{"formula": "MnHfSb2(10-10)", "sg": "P-3m1, trigonal", "case": "thickness t = 3.4 Å", "xc": "hybrid DFT (HSE06)", "net moment [μB/atom]": 0.74}
{"formula": "MnPt4Ni4", "sg": "I4/mmm, tetragonal", "xc": "DFT (PBEsol)", "net moment [μB/atom]": 0.73}
{"formula": "Pd5Ni(110)", "sg": "P4/mmm, tetragonal", "case": "thickness t = 3.8 Å", "xc": "HISS", "net moment [μB/atom]": 0.51}
{"formula": "Pd2NiAu(10-10)", "sg": "R-3m, rhombohedral", "case": "thickness t = 7.9 Å", "xc": "hybrid DFT (HSE06)", "remark": "doubtful: the cells may be in different spin or electronic states, so their differences needn't come from the stated change", "net moment [μB/atom]": 0.41}
{"formula": "AuCrTe2", "sg": "R-3m, rhombohedral", "xc": "HSE12s", "net moment [μB/atom]": 0.75}
{"formula": "FrMnBr3(10-10)", "sg": "P6_3/mmc, hexagonal", "case": "thickness t = 19.8 Å", "xc": "r2SCAN+rVV10", "remark": "not the ground state", "net moment [μB/atom]": 1.00}
{"formula": "Cs2NaMnH6(11-20)", "sg": "P-3m1, trigonal", "case": "thickness t = 12.4 Å", "xc": "DFT (r2SCAN)", "net moment [μB/atom]": 0.20}
{"formula": "Fe3CoPt2Ni6", "sg": "Pm, monoclinic", "xc": "DFT (PBEsol)", "net moment [μB/atom]": 1.15}
{"formula": "CrCoB(110)", "sg": "Fmmm, orthorhombic", "case": "thickness t = 5.3 Å", "xc": "DFT (r2SCAN)", "remark": "doubtful", "net moment [μB/atom]": 0.72}
{"formula": "Hf3MnN", "sg": "Cmcm", "case": "(110) surface, 6.2 Å film", "xc": "hybrid DFT (HSE06)", "net moment [μB/atom]": 0.59}
{"formula": "Ir4Co(110)", "sg": "I4/m, tetragonal", "case": "thickness t = 8.4 Å", "xc": "DFT (PBEsol)", "net moment [μB/atom]": 0.35}
{"formula": "GdRuSi(100)", "sg": "P4/nmm, tetragonal", "case": "thickness t = 4.2 Å", "xc": "DFT (r2SCAN)", "net moment [μB/atom]": 2.52}
{"formula": "Zr3Mn2Zn(110)", "sg": "P4/mmm, tetragonal", "case": "thickness t = 9.0 Å", "xc": "WC", "net moment [μB/atom]": 0.39}
{"formula": "Ti3IrCo2(10-10)", "sg": "P-3m1, trigonal", "case": "thickness t = 11.0 Å", "xc": "DFT (r2SCAN)", "remark": "doubtful", "net moment [μB/atom]": 0.24}
{"formula": "scheelite-type neodymium(III) arsenate(001)", "case": "thickness t = 5.7 Å", "xc": "r2SCAN+SOC", "net moment [μB/atom]": 0.50}
{"formula": "NpCu2Ge2", "sg": "I4/mmm, tetragonal", "xc": "EV93", "net moment [μB/atom]": 0.79}
{"formula": "Ru4CoAl5", "sg": "P4/mmm", "case": "(110) surface, 4.2 Å film", "xc": "DFT (PBEsol)", "net moment [μB/atom]": 0.22}
{"formula": "MnCo3(11-20)", "sg": "P-6m2, hexagonal", "case": "thickness t = 7.3 Å", "xc": "DFT (r2SCAN)", "net moment [μB/atom]": 2.31}
{"formula": "V2CoNi5", "sg": "I4/mmm", "xc": "BEEF-vdW", "net moment [μB/atom]": 0.14}
{"formula": "Cu3GeO4(010)", "sg": "Pmn2_1, orthorhombic", "case": "thickness t = 10.9 Å", "xc": "DFT (PBEsol)", "net moment [μB/atom]": 0.12}
{"formula": "Mn3Fe4Co", "sg": "Pmm2", "xc": "DFT (LDA)", "net moment [μB/atom]": 0.00}
{"formula": "V2MnRu3(101)", "sg": "P4/mmm, tetragonal", "case": "thickness t = 11.3 Å", "xc": "DFT (PBEsol)", "remark": "not the ground state", "net moment [μB/atom]": 0.67}
{"formula": "Ti2Sn", "case": "(10-10) film, about 8 Å thick, with Ga for the outermost Sn", "xc": "DFT (r2SCAN)", "net moment [μB/atom]": 0.36}
{"formula": "Mn2Cu2N", "sg": "P4/mmm, tetragonal", "xc": "hybrid DFT (HSE06)", "net moment [μB/atom]": 1.59}